First-principles data

Crystal	Space group	System	Method	Remark	Result
AlN	-	pair made of a Ca-for-Al substitution and a Ca-for-Al substitution, ground-state structure at each charge state q	HSE	not checked against measurements	lowest principal value of the elastic dipole (positive if it expands the crystal) (charge -1, Fermi level at the valence band top) 18.8 eV; middle principal value of the elastic dipole (positive if it expands the crystal) (charge -1, Fermi level at the valence band top) 40.5 eV; highest principal value of the elastic dipole (positive if it expands the crystal) (charge -1, Fermi level at the valence band top) 41.7 eV
4H-SiC	-	pair made of a Ga-for-Si substitution and a B-for-C substitution, ground-state structure at each charge state q	HSE	the pair may not be bound; not checked against measurements	lowest principal value of the elastic dipole (positive if it expands the crystal) (charge -2, Fermi level at the valence band top) 11.0 eV; middle principal value of the elastic dipole (positive if it expands the crystal) (charge -2, Fermi level at the valence band top) 11.9 eV; highest principal value of the elastic dipole (positive if it expands the crystal) (charge -2, Fermi level at the valence band top) 19.6 eV
monoclinic HfO2	P21/c	Si on Hf's site next to W on Hf's site, in its lowest form at each charge	HSE	not checked against measurements	lowest principal value of the elastic dipole (positive if it expands the crystal) (charge +2, Fermi level at the valence band top) -21.5 eV; middle principal value of the elastic dipole (positive if it expands the crystal) (charge +2, Fermi level at the valence band top) -7.7 eV; highest principal value of the elastic dipole (positive if it expands the crystal) (charge +2, Fermi level at the valence band top) -0.5 eV
α-Al₂O₃	-	pair made of a Zn-for-Al substitution and a Ca-for-Al substitution, ground-state structure at each charge state q	r²SCAN	the pair may not be bound; not checked against measurements	lowest principal value of the elastic dipole (positive if it expands the crystal) (charge -2, Fermi level at the valence band top) 16.0 eV; middle principal value of the elastic dipole (positive if it expands the crystal) (charge -2, Fermi level at the valence band top) 37.5 eV; highest principal value of the elastic dipole (positive if it expands the crystal) (charge -2, Fermi level at the valence band top) 41.4 eV